Q: What does r2SCAN meta-GGA give for a neutral Sr vacancy in Sr3Ga2O6 (I4/mmm, tetragonal) (site 4e at 0 0 0.18, Sr-rich)?
A: The E_f is 7.90 eV.